At the RPBE on r²SCAN geometries level, As on Ti's site at the top of the slip by 1/3[-12-10] on (10-10) in hexagonal Ti in P6₃/mmc, #194 (remark: not checked against measurements) shows a segregation energy (on the site nearest the fault plane, negative if bound) of 0.346 eV and a segregation energy (on the lowest site near the fault, negative if bound) of -0.364 eV.